| Crystal | Symmetry | Method | CIE 1976 lightness | Redness (a*) | Colour coordinate b* | CIELAB chroma |
|---|---|---|---|---|---|---|
| tetragonal Sr2Mg4SnGe3 | P-4m2 | r2SCAN meta-GGA | 72 | -1 | -10 | 10 |
| orthorhombic MgAu3Sn | Pmmn | r2SCAN meta-GGA | 90 | 0.00 | 5 | 5 |
| rhombohedral Y2Rh3Au | R-3m | r2SCAN meta-GGA | 83 | -3 | 3 | 4 |
| Hf3Re2Zn | P4/mmm | r2SCAN meta-GGA | 72 | -1 | -8 | 8 |
| orthorhombic Ga4Al5 | Cmmm | r2SCAN meta-GGA | 95 | 0.00 | 0.00 | 0.00 |
| cubic La2AgGa | Fm-3m | r2SCAN meta-GGA | 81 | -6 | 2 | 6 |
| orthorhombic Ba2Cu3Ge5 | Ibam | r2SCAN meta-GGA | 77 | 1 | 2 | 2 |
| tetragonal CaAg2Si2 | P4/nmm | r2SCAN meta-GGA | 77 | 10 | 17 | 20 |
| monoclinic Ti3TaN | C2/m | r2SCAN meta-GGA | 78 | 1 | 4 | 5 |
| tetragonal ZrCo2Ni4 | I4/mmm | r2SCAN meta-GGA | 83 | 0.00 | 0.00 | 0.00 |
| LaAg2Al | Pnma | r2SCAN meta-GGA | 81 | -1 | 3 | 3 |
| orthorhombic ScZrAl2 | Pmma | r2SCAN meta-GGA | 78 | 1 | 3 | 4 |
| monoclinic BaRh2BiSb | P2_1/m | r2SCAN meta-GGA | 75 | -1 | 13 | 13 |
| monoclinic Ni4Zn5Ga | C2/m | r2SCAN meta-GGA | 80 | 1 | 14 | 14 |
| Pd6Au5Ge | Immm | r2SCAN meta-GGA | 81 | 1 | 6 | 6 |
| tetragonal La4Pd3Bi8 | P-4m2 | r2SCAN+rVV10 | 72 | 1 | 3 | 3 |